{"compound": "O vacancy near the (11-20)-oriented 4H-SiC/SiO2 interface", "system": "4.0 Å from interface 2 in a-SiO2, coordinated by 2 Si", "method": "DFT-r2SCAN", "remark": "one site in one model; shallow levels aren't counted", "stable charge with the Fermi level at the VBM of 4H-SiC [e]": 2, "stable charge with the Fermi level at the CBM of 4H-SiC [e]": 0.00}